Compound & Space group & System & Theory & Result \\
\hline
Co5ZnGa4 & P4/mmm & (001) surface, slab: large & DFT-r2SCAN & nitrogen adsorption energy calculated with the r²SCAN functional -0.30 eV; oxygen adsorption energy calculated with the r²SCAN functional -0.11 eV; difference in adsorption energies (N minus O) at the r²SCAN level -0.19 eV \\
(100) Ca3GaO surface & Pm-3m & - & DFT-r2SCAN & nitrogen adsorption energy calculated with the r²SCAN functional -1.91 eV \\
Tc3P & I-4 & (110) surface, slab: large & DFT-r2SCAN & nitrogen adsorption energy calculated with the r²SCAN functional -0.13 eV; oxygen adsorption energy calculated with the r²SCAN functional -0.25 eV; difference in adsorption energies (N minus O) at the r²SCAN level 0.12 eV \\
(0001) OsIr surface & P-6m2 & slab: large & DFT-r2SCAN & nitrogen adsorption energy calculated with the r²SCAN functional -1.19 eV; oxygen adsorption energy calculated with the r²SCAN functional -0.30 eV; difference in adsorption energies (N minus O) at the r²SCAN level -0.88 eV \\
(001) Mn15RuN16 surface & Im-3m & slab: large & DFT-r2SCAN & nitrogen adsorption energy calculated with the r²SCAN functional 1.45 eV; oxygen adsorption energy calculated with the r²SCAN functional 1.60 eV; difference in adsorption energies (N minus O) at the r²SCAN level -0.15 eV \\
(110) Al2BiSb surface & I-42d & - & DFT-r2SCAN & nitrogen adsorption energy calculated with the r²SCAN functional 0.29 eV \\
(114) Co3Rh8Ge4 surface & P4/mmm & slab: large & DFT-r2SCAN & nitrogen adsorption energy calculated with the r²SCAN functional -0.27 eV; oxygen adsorption energy calculated with the r²SCAN functional 0.41 eV; difference in adsorption energies (N minus O) at the r²SCAN level -0.68 eV \\
(01-12) YSe surface & R3m & - & DFT-r2SCAN & nitrogen adsorption energy calculated with the r²SCAN functional -1.32 eV \\